Computed values

[rev-vdW-DF2] SiH2CH3 adsorbed on Si-terminated MnP-type RhSi(011) (axes b < a < c) precovered with 8.8 Cl per nm², 1.58 nm² cell: smallest bond length between Si of the adsorbate and Rh of the surface = 2.46 Å, d_min(Si_ads-Si_surf) = 2.84 Å, smallest bond length between H of the adsorbate and Rh of the surface = 1.67 Å, length of the longest C-H bond within the adsorbed species = 1.10 Å, intra-adsorbate C–Si bond length = 1.87 Å, length of the longest Si-H bond within the adsorbed species = 1.70 Å
[rev-vdW-DF2] bare SnO2(110) in the rutile structure, ordered monolayer of the carboxylic acid C7H5F9O2 (R-COOH → RCOO* + H*, R = 1H,1H,2H,2H-perfluorohexyl, H* on a surface anion), Γ = 2.33 molecules nm⁻², 1/cell (remark: this kind of calculation missed its lab check; sensitive to the slab's thickness; such tilts were far too large): chain tilt angle from the surface normal = 62 degrees
[PBEsol ΔSCF on r²SCAN+rVV10 geometries] a-Al2O3 functionalized with OH at 7.2 groups/nm², C atom (bonded to 3 H and C; one of 2 alike) of intact adsorbed iPrOH, adsorption density 0.90 nm⁻² (remark: not checked against measurements; one small patch, and a learned potential made the glass; the surface is metastable, as it has a lower form): C 1s core-level shift (CLS) relative to C bonded to 3 H and C in gas-phase iPrOH, averaged over 2 such atoms = -0.04 eV
[r²SCAN+rVV10] an adatom of Si on free-standing monolayer 1T-SnS2 (remark: depends on the cell's size; the same atoms are lower as another defect; not checked against measurements): binding energy of the free neutral atom to the sheet (positive if bound) = 2.93 eV
[rev-vdW-DF2//r²SCAN+rVV10] otherwise clean Ge(001)-2×1, reaction SbH2* → SbH* + H* (decomposition of an adsorbed fragment; the group's H moves to a surface Ge atom that is bonded to its site, and its Sb atom bonds to a surface Ge atom that is bonded to its site) at neighbouring atoms of two dimers in one row (Ge-SbH2 and Ge-H), 2.56 nm² cell (remark: r2SCAN+rVV10 missed its lab check on barriers; a state with two lone dangling bonds may have a lower, spin-polarized form): kinetic barrier, largest minimum-to-TS energy rise = 0.15 eV, reverse activation barrier, largest minimum-to-saddle rise = 0.43 eV
[non-spin-polarized r²SCAN+rVV10//rev-vdW-DF2] reaction Pt(MeCp)(CH3)2* → Pt(CH3)2* + (MeCp)* on PtSi(011) (remark: the same calculation in rev-vdW-DF2 missed its lab check; these minima needn't be the lowest): forward barrier height from the neighboring reactant-side minimum to the saddle point = 0.351 eV, transition-state energy relative to the local minimum just after it on the reaction path = 0.283 eV
[HSE06] interstitial O near the interface of monoclinic HfO2(001) on amorphous SiO2, 2.2 Å into the monoclinic HfO2 from interface 1, bonded to 2 Hf + 1 O at charge +2, bonded to 2 Hf + 1 Si at charge -2 (remark: one site in one model; the defect moves or rebonds away from this site; its depth differs with its charge; this method missed its lab check; includes rebonding): vertical +1→0 transition level above the VBM of monoclinic HfO2 = 4.16 eV, Franck-Condon shift in the final state of the +1 → 0 charge transition = 2.24 eV, mass-weighted structural difference between the equilibrium geometries in charge states +1 and 0 = 20.6 amu^½ Å
[DD-PBE0 on HSE06 geometries] diamond cubic Si (space group Fd-3m), In on Si's site next to Se on Si's site, charge 0, spin 1/2, about C3v symmetry, nucleus: Si with 4 Si at 2.36 Å, 3.71 Å from the atom with the most spin, mean of 6 alike (remark: probably depends on the cell's size): N↑ − N↓ in the atom's Voronoi cell = 0.014 electrons